First-principles data

Compound & Case & Method & Remark & Result \\
\hline
underdense amorphous InGaZnO$_{4}$ of density 5.24 g/cm³ & Zn atom (bonded to 4 O; 3.78 Å from the defect) at interstitial H (charge -1; as H on metal; nearest metals Zn at 1.6 Å, Zn at 1.8 Å, Zn at 3.3 Å, Ga at 3.4 Å and Ga at 3.7 Å) & LAK on r²SCAN geometries & such values missed their lab check; a learned potential made the glass; usually not the lowest form at this charge & C_Q (e²qQ/h) of ⁶⁷Zn -28.2 MHz \\
amorphous SiO$_{2}$ with 4.1 OH/nm² & band of the bend of OH bonded to Si (one mode per cell) at the reacting site after the step O-H* + SiPh(OMe)3 → O-SiPh(OMe)2* + MeOH, supercell cross-section 1.5 nm² & GGA-PBEsol & not checked against measurements; one small patch, and a learned potential made the glass; the product may have lower forms; rough, from few k-points & integrated IR absorption intensity per cell, summed over both in-plane polarisations 38 km/mol \\
F-substituted m-HfO$_{2}$($\bar{1}$11), initially bare, with 1.5 O per nm² removed and 2 F added for each & 1.31 nm^2 surface supercell & r²SCAN+rVV10 & - & broken back-bond count per simulation cell 0.0 \\
bare Ru(0001) & reaction RuO4 → RuO3* + O* at a full inhibitor layer of ethanol (bound by EtOH → C2H5O* + ½ H2; 5.7 per nm²), 1.57 nm² cell, gas at 10 Pa & transition-state theory on optB88-vdW//r²SCAN+rVV10 & not checked against measurements; a higher saddle may lie on the way; from a constrained structure, not a true saddle; its electronic state is in doubt; the inhibitors move aside, over an unknown barrier; with estimated vibrations & log10 of the reactive sticking coefficient at 250 °C 0.0 \\
(2×1)-reconstructed silicon (100) surface with one bromine atom bonded to each dimer atom & one impact of a neutral 50 eV Ar atom, incident along the normal, aimed at a point 0.1 Å from the highest atom, which is Br, on a line that passes 0.10 Å from Br 2.1 Å above the top and 0.70 Å from Si at the top, slab at 0 K, at the moment of the greatest force on the projectile & r²SCAN+rVV10 on r²SCAN geometries & not checked against measurements; one trajectory, not a mean & relative potential energy (reference: substrate at rest, projectile far from the surface) 34.82 eV \\